Computed values

## TaCrN(10-10) (space group P31m, no. 157), 8.7 Å thick film
r2SCAN results
remark: doubtful
density of states within about 0.2 eV of the Fermi level: 0.525 states/eV per atom
spin polarisation near the Fermi level: -0.01 %
largest spin moment on one atom: 2.433 μB

## SrIrIn2, (001) thin film, ~8 Å thick
r2SCAN results
remark: doubtful
density of states within about 0.2 eV of the Fermi level: 0.519 states/eV per atom

## ordered NbW0.2Mo0.8(101) (space group P4/mmm, no. 123), 6.3 Å thick film
r2SCAN results
remark: doubtful
density of states within about 0.2 eV of the Fermi level: 0.889 states/eV per atom

## Ir8Co (space group I4/mmm), (100) surface, 8.0 Å film
PBEsol results
density of states within about 0.2 eV of the Fermi level: 1.229 states/eV per atom
spin polarisation near the Fermi level: -4.50 %
largest spin moment on one atom: 1.083 μB

## ordered Hf0.8Zr0.2C(110) (space group I4/m, no. 87), 15.5 Å thick film
HSE06 results
density of states within about 0.2 eV of the Fermi level: 0.088 states/eV per atom

## HfTa4Si3(101) (space group I4/mcm, no. 140), 4.5 Å thick film
r²SCAN+SOC results
density of states within about 0.2 eV of the Fermi level: 0.579 states/eV per atom

## Nb4N5 (space group I4/m, no. 87)
WC results
density of states within about 0.2 eV of the Fermi level: 0.217 states/eV per atom

## LaPd4Sn2 (space group P42/mnm), (100) surface, 4.0 Å film
MS0 results
density of states within about 0.2 eV of the Fermi level: 0.734 states/eV per atom

## Ni4Au3(100) (space group I4/mmm, no. 139), 6.9 Å thick film
HSE06 results
remark: doubtful: the cells may be in different spin or electronic states, so their differences needn't come from the stated change
density of states within about 0.2 eV of the Fermi level: 0.248 states/eV per atom
spin polarisation near the Fermi level: -14.02 %
largest spin moment on one atom: 1.208 μB

## YPtAg2 (space group I4/mmm), (100) surface, 4.0 Å film
WC results
density of states within about 0.2 eV of the Fermi level: 0.677 states/eV per atom

## NbSnSe4 (space group C2/m), sheet, 2 layers
rev-vdW-DF2 results
density of states within about 0.2 eV of the Fermi level: 0.453 states/eV per atom

## ScZr3Ru4(10-10) (space group R-3m, no. 166), 6.6 Å thick film
vdW-DF-C09 results
density of states within about 0.2 eV of the Fermi level: 0.769 states/eV per atom